Calculated properties

SnSbSe (#31) by LAK => density of states within about 0.2 eV of the Fermi level 0.383 states/eV per atom